Calculated properties

[PBEsol] TaNb₅V₄ (space group Amm2): crystallographic density Dx = 8.953 g/cm3, mean NN distance = 2.701 angstrom, lattice constant a = 4.455 angstrom, b-axis lattice constant = 4.443 angstrom, c = 15.92 angstrom, mean nearest-neighbour (NN) distance of tantalum for a coordination number of 8 = 2.766 angstrom
[PBEsol] Ag₂MgZnAs₂ (space group P4̄m2): crystallographic density Dx = 6.426 g/cm3, mean NN distance = 2.664 angstrom, lattice constant a = 4.368 angstrom, c = 6.165 angstrom, mean distance between the silver site and the 4 closest atoms = 2.674 angstrom
[r2SCAN+rVV10] Hf₃S₅Te (space group P3m1): crystallographic density Dx = 6.420 g/cm3, mean NN distance = 2.579 angstrom, lattice constant a = 3.679 angstrom, c = 18.17 angstrom, mean radius of the first coordination shell around the hafnium site = 2.546 angstrom
[PBEsol] ZrTiFeAl₃ (space group R3m): crystallographic density Dx = 4.917 g/cm3, mean NN distance = 2.647 angstrom, mean nearest-neighbour (NN) distance of zirconium for a coordination number of 16 = 3.018 angstrom, mean nearest-neighbour (NN) distance of titanium for a coordination number of 16 = 3.017 angstrom
[r2SCAN] CdHgSeS (space group Cc): crystallographic density Dx = 6.427 g/cm3, mean NN distance = 2.580 angstrom, lattice constant a = 8.523 angstrom, b-axis lattice constant = 8.522 angstrom, c = 7.385 angstrom, conventional unit-cell parameter β = 125.2 °
[r2SCAN] MnGe (space group P6/mmm): crystallographic density Dx = 6.964 g/cm3, mean NN distance = 2.520 angstrom, lattice constant a = 5.073 angstrom, c = 4.095 angstrom, mean distance between the germanium site and the 6 closest atoms = 2.524 angstrom
[r2SCAN] B₃PAsSb (space group P3m1): crystallographic density Dx = 4.983 g/cm3, mean NN distance = 2.040 angstrom, lattice constant a = 3.443 angstrom, c = 8.445 angstrom, mean distance between the boron site and the 4 closest atoms = 2.111 angstrom
[PBEsol] AlZr₂Au₃ (space group P4/mmm): crystallographic density Dx = 12.41 g/cm3, mean NN distance = 2.830 angstrom, lattice constant a = 3.080 angstrom, c = 11.29 angstrom, mean distance between the aluminum site and the 12 closest atoms = 2.828 angstrom
[PBEsol] MgPb₄Se₄S (space group Immm): crystallographic density Dx = 7.541 g/cm3, mean NN distance = 2.880 angstrom, lattice constant a = 4.149 angstrom, b-axis lattice constant = 6.028 angstrom, c = 21.15 angstrom, mean nearest-neighbour (NN) distance of sulfur for a coordination number of 6 = 2.917 angstrom
[r2SCAN] RbHgBiCl₆ (space group P312): crystallographic density Dx = 3.825 g/cm3, mean NN distance = 2.765 angstrom, lattice constant a = 7.044 angstrom, c = 7.150 angstrom, mean nearest-neighbour (NN) distance of chlorine for a coordination number of 2 = 2.711 angstrom
[r2SCAN] Na₂ScGaS₄ (space group I4̄): crystallographic density Dx = 2.415 g/cm3, mean NN distance = 2.431 angstrom, lattice constant a = 6.365 angstrom, mean distance between the scandium site and the 4 closest atoms = 2.442 angstrom
[PBEsol] RhTaO₄ (space group Cmmm): crystallographic density Dx = 8.732 g/cm3, mean NN distance = 1.988 angstrom, lattice constant a = 6.494 angstrom, b-axis lattice constant = 6.573 angstrom, c = 3.099 angstrom, mean distance between the tantalum site and the 6 closest atoms = 1.993 angstrom